Computed values

Task: estimate the revPBE result for a V$_{N}^{×}$ center in hexagonal Ta$_3$CN$_2$ [P$\bar{6}$m2, No. 187] (24-atom cell).
Answer: electronic density of states near the Fermi level (within about 0.4 eV) 0.358 states/eV per atom

Q: What does BLYP give for a Zn$_{Mg}$ center in tetragonal MgRuSn$_4$ [I4/mcm, No. 140] (1 in 4) (remark: doubtful: it includes the strain energy of another functional's geometry)?
A: The substitutional energy is 0.6 eV.

Q: What does PBE+D3(BJ) give for monoclinic WMoS$_3$Se [Pm, No. 6]?
A: The mean atomic volume is 18 Å³/atom.

Task: estimate the SevenNet-l3i5 (machine-learned potential) result for the (101) face of tetragonal RuNiSi$_4$ [P4/mmm, No. 123] (6.4 Å film).
Answer: surface energy per unit area 1.2 J/m²

Task: estimate the PBE result for a C$_{N}$ center in rhombohedral BaSrNBr [R3m, No. 160] (1 in 7).
Answer: net spin magnetization integrated over the cell 0.999 μB and highest spin magnetic moment among all atomic sites 0.311 μB

Q: What does PET-OMat-S (machine-learned potential) give for the (0001) surface of C40 VSi2 [P6422] (8.5 Å film)?
A: The surface energy per unit area is 2.0 J/m².

Q: What does r2SCAN give for the (11$\bar{2}$0) face of trigonal Ga$_2$NAs [P3m1, No. 156] (3.6 Å film) (remark: doubtful: it includes the strain energy of another functional's geometry)?
A: The surface energy per unit area is 0.1 J/m².

Q: What does r2SCAN0 give for a N$_{O}$ center in orthorhombic Li$_2$PdO$_2$ [Immm, No. 71] (10% N)?
A: The calculated largest gap near E$_F$ is 3.362 eV, the calculated gap between the highest occupied and lowest unoccupied levels is 3.362 eV, the net spin magnetization integrated over the cell is 1 μB and the highest spin magnetic moment among all atomic sites is 0.555 μB.